## SeTe3V2 (space group P3m1), cell parameters taken from Mo2SeTe3
PBE+D3(BJ) results
total magnetic moment per atom: 0.29 Bohr magnetons per atom

## AlBaSi (space group P-6m2)
vdW-DF2 results
electronic density of states near the Fermi level (within about 0.2 eV): 0.537 states/eV per atom
Fermi velocity averaged over the Fermi surface: 4.510 10⁵ m/s

## AlGaIn2S6 (space group R3), R3-type order, 50% pairs of dissimilar atoms
PW91 results
remark: doubtful: it includes the strain energy of another functional's geometry
relative energy vs. the R3 ordering with 75% heteroatomic pairs: 2.046 meV per atom

## molysite (FeCl3) (space group R-3), +1% uniaxial strain along [11-20]
rVV10 results
remark: not the ground state
average strain perpendicular to the loading direction: -0.265 %